DFT results

At the r2SCAN+rVV10//rev-vdW-DF2 level, the reaction Rh(acac)3* → Rh(CH3C(O)CHC(CH2)O)(acac)2* + H* on Rh(211) precovered with 11.2 B per nm² (1.78 nm² cell, acac: acetylacetonate) (remark: the same calculation in rev-vdW-DF2 missed its lab check on clean surfaces' barriers; the slab's lower magnetic state isn't used) shows a transition-state energy relative to the gas-phase reactant of -2.31 eV and a ΔETS relative to the clean surface (gas-phase reference for both) of 0.95 eV.
According to rev-vdW-DF2, the reaction HCOOH* → HCOO* + H* on Ru(0001) precovered with 2.9 tmm per nm² (1.02 nm² cell, tmm: trimethylenemethane) (remark: this method missed its lab check on clean surfaces' barriers; the barrier may be too high, as the path starts above the reactants' lowest state; any barrier to entering the layer is left out) has a transition-state energy relative to the gas-phase reactant of -0.08 eV.
According to RPBE//rev-vdW-DF2, the reaction Ir(C2H4)2(Cp)* → Ir(C2H4)(Cp)* + C2H4* on Ir(211) precovered with 5.5 H per nm² (surface cell area 1.82 nm²) has a transition-state energy relative to the gas-phase reactant of 0.12 eV.
At the optB88-vdW//rev-vdW-DF2 level, *Mo(C6H6)2 → *Mo(C6H6) + *C6H6 on Mo(110) (C6H6 precoverage 1.1 nm⁻²) (surface cell area 1.75 nm²) (remark: the same calculation in rev-vdW-DF2 missed its lab check on clean surfaces' barriers; the barrier may be too high, as the path starts above the reactants' lowest state; a lower path, on which other bonds change too, may exist; the path may rise further; any barrier to entering the layer is left out; only an estimate, as no saddle converged) shows a transition-state energy relative to the gas-phase reactant of -0.05 eV.